With rVV10, we obtain for a neutral H interstitial in ZrNbTe4 (space group P-3m1) (24-atom cell) a D(E) averaged from about 0.4 eV below to about 0.4 eV above E_F of 0.487 states/eV per atom.

Calculations on a substitutional cerium impurity at the titanium site (Ce_Ti) (6-fold site) in hexagonal OTi (space group P-62m) (16.7% Ce substitution) with r²SCAN+rVV10 (remark: doubtful: the average over energy may be far from the value at the Fermi level itself, and can even change the other way) yield a D(E) averaged from about 0.4 eV below to about 0.4 eV above E_F of 0.556 states/eV per atom.

Calculations on a substitutional zinc impurity at the copper site (Zn_Cu) in tetragonal AgCu2Ga2 (space group P4/mbm) (1-in-12 replacement) with DFT-HSE06 yield a D(E) averaged from about 0.4 eV below to about 0.4 eV above E_F of 0.170 states/eV per atom.

With N12, we obtain for Nb4B2SnS (space group Amm2) (remark: doubtful: the average over energy may be far from the value at the Fermi level itself, and can even change the other way) a D(E) averaged from about 0.4 eV below to about 0.4 eV above E_F of 0.425 states/eV per atom.

Calculations on a neutral magnesium-on-aluminum antisite (Mg_Al) in tetragonal AlMgRh2 (space group P4/mmm) (calculated in a cell of 32 atoms) with DFT-PBEsol yield a D(E) averaged from about 0.4 eV below to about 0.4 eV above E_F of 0.366 states/eV per atom.

With DFT-HSE06, we obtain for Sc6BiO12 (space group R-3) a D(E) averaged from about 0.4 eV below to about 0.4 eV above E_F of 0.427 states/eV per atom.

With r²SCAN+SOC, we obtain for As substituting for Sn in RuSn2 (space group I4/mcm) (1 in 16) a D(E) averaged from about 0.4 eV below to about 0.4 eV above E_F of 0.576 states/eV per atom.

Calculations on a neutral barium vacancy defect (Vac_Ba) in tetragonal Al4Ba2CuGa3 (space group P-4m2) (calculated in a cell of 30 atoms) with DFT-r2SCAN yield a D(E) averaged from about 0.4 eV below to about 0.4 eV above E_F of 0.368 states/eV per atom.

With DFT-r2SCAN, we obtain for a substitutional iodine impurity at the sulfur site (I_S) (site 2 of 3) in monoclinic S8V5 (space group C2/m) (1-in-16 replacement) a D(E) averaged from about 0.4 eV below to about 0.4 eV above E_F of 0.415 states/eV per atom, an electron spin polarization in an energy window around E_F of 89.07 %, a total spin magnetic moment of the cell of 19 μ_B and a largest on-site spin moment of 2.032 μ_B.

Calculations on a substitutional nickel impurity at the copper site (Ni_Cu) in cubic Cu2LaY (space group Fm-3m) (1-in-16 replacement) with DFT-PBEsol yield a D(E) averaged from about 0.4 eV below to about 0.4 eV above E_F of 0.873 states/eV per atom.

Calculations on Ir substituting for Hf (10-fold site) in Hf3Te2 (space group I4/mmm) (1 in 15) with optB88-vdW yield a D(E) averaged from about 0.4 eV below to about 0.4 eV above E_F of 0.561 states/eV per atom.

Calculations on a neutral nitrogen vacancy defect (Vac_N) (next to 1 Hf and 5 Ti) in monoclinic C2HfN3Ti4 (space group C2/m) (calculated in a cell of 30 atoms) with optPBE-vdW yield a D(E) averaged from about 0.4 eV below to about 0.4 eV above E_F of 0.345 states/eV per atom.

Calculations on tetragonal CFeY2Zn (space group P4/mmm) with DFT-r2SCAN yield a D(E) averaged from about 0.4 eV below to about 0.4 eV above E_F of 0.442 states/eV per atom.

Calculations on a substitutional arsenic impurity at the lead site (As_Pb) in trigonal Ag5O6Pb2 (space group P-31m) (25% As substitution) with DFT-PBEsol yield a D(E) averaged from about 0.4 eV below to about 0.4 eV above E_F of 0.091 states/eV per atom.

Calculations on a substitutional molybdenum impurity at the iron site (Mo_Fe) (site 1 of 3) in tetragonal Co5Fe3 (space group P4mm) (1-in-12 replacement) with vdW-DF2 yield a D(E) averaged from about 0.4 eV below to about 0.4 eV above E_F of 1.224 states/eV per atom, an electron spin polarization in an energy window around E_F of -56.21 %, a total spin magnetic moment of the cell of 59.51 μ_B and a largest on-site spin moment of 2.694 μ_B.

Calculations on La substituting for Nb in C15 NbCo2 (space group Fd-3m) (1 in 8) with DFT (LDA) yield a D(E) averaged from about 0.4 eV below to about 0.4 eV above E_F of 1.428 states/eV per atom.

With DFT-r2SCAN, we obtain for monoclinic O5VW (space group C2/c) a D(E) averaged from about 0.4 eV below to about 0.4 eV above E_F of 0.384 states/eV per atom.

With HSEsol, we obtain for tetragonal AlMoTaW (space group I4/mmm) a D(E) averaged from about 0.4 eV below to about 0.4 eV above E_F of 0.624 states/eV per atom, a G_Hill of 68.69 GPa, an aggregate Young's modulus Y (VRH) of 186.3 GPa, a highest Γ-point phonon frequency of the simulation cell of 331.9 cm⁻¹, a Poisson's ratio (Voigt–Reuss–Hill average) of 0.356 and a polycrystalline P-wave velocity of 4.905 km/s.

With DFT-r2SCAN, we obtain for orthorhombic Mo13Ti3 (space group Amm2) a D(E) averaged from about 0.4 eV below to about 0.4 eV above E_F of 0.607 states/eV per atom.

With DFT-r2SCAN, we obtain for a neutral tellurium-on-arsenic antisite (Te_As) in tetragonal As2Sc3Te (space group I4/mmm) (calculated in a cell of 30 atoms) a D(E) averaged from about 0.4 eV below to about 0.4 eV above E_F of 0.382 states/eV per atom.

With DFT-HSE06, we obtain for neutral oxygen in an interstitial position (O_i) in cubic CuHfInPt (space group F-43m) (calculated in a cell of 32 atoms) a D(E) averaged from about 0.4 eV below to about 0.4 eV above E_F of 0.223 states/eV per atom.

Calculations on a substitutional cadmium impurity at the silver site (Cd_Ag) in tetragonal AgAl4Ga3Sr2 (space group P-4m2) (1-in-4 replacement) with DFT (LDA) yield a D(E) averaged from about 0.4 eV below to about 0.4 eV above E_F of 0.269 states/eV per atom.

With DFT-HSE06, we obtain for a neutral bismuth interstitial (Bi_i) in tetragonal Bi2LaSn (space group P4/mmm) (calculated in a cell of 32 atoms) a D(E) averaged from about 0.4 eV below to about 0.4 eV above E_F of 0.427 states/eV per atom.

Calculations on a substitutional fluorine impurity at the oxygen site (F_O) (3-fold site) in monoclinic AuCaO6Pt2 (space group C2/m) (1-in-18 replacement) with HSE03 yield a D(E) averaged from about 0.4 eV below to about 0.4 eV above E_F of 0.214 states/eV per atom.